Simulation summary

near-interface O interstitial in the o-Hf0.5Zr0.5O2(100)/a-SiO2 stack (0.1 Å into the orthorhombic Hf0.5Zr0.5O2 from interface 1, bonded to 2 Hf + 1 Zr at charge +1, bonded to 1 Hf + 1 Si + 1 Zr at charge -2) was studied in DFT (r2SCAN) (remark: one site in one model; the defect moves or rebonds away from this site; the same calculation in HSE06 missed its lab check), where its trap level Et(+1/0) referenced to EV of orthorhombic Hf0.5Zr0.5O2 equals 0.97 eV and its trap level Et(0/-2) referenced to EV of orthorhombic Hf0.5Zr0.5O2 equals 1.27 eV.